DFT results

suspended 6-cation-layer-thick TiO₂ membrane cut parallel to the (101) plane of anatase (I41/amd), 2×1 cell, bare, doped with 1 N for O and 1 F for O per 39 Å² cell, dopants in the outermost cation layer by PBEsol on r²SCAN+rVV10 geometries (remark: not checked against measurements) -> solution energy (taking up HF and NH3 and giving off H2O) 1.063 eV per N, change on doping in the vacuum-level step (face near the dopants minus far face) -0.06 eV